compound  symmetry  theory  ΔE_mix vs. P4̄3m AlGa₃P₄ and P4̄3m AlGa₃As₄ [meV per atom]
rhombohedral Ga₃AlAsP₃  R3m, #160  PBE  6.133